Computed values

crystal & symmetry & system & method & occupied surface-state level above the bulk VBM [eV] & mean in-plane tensile surface stress [N/m] \\
\hline
olivine-type Mg$_{2}$GeS$_{4}$ (100) & - & Mg termination above 2 S & DFT (r2SCAN) & 0.40 & -1.3 \\
rutile SnO2 & P42/mnm & (110) surface, ending in O over Sn2O2 & DFT (r2SCAN) & 0.56 & 1.0 \\
KAu(SO$_{4}$)$_{2}$ (010) & #15 & 2 O termination above 2 O and 2 O & DFT (r2SCAN) & 0.16 & 0.2 \\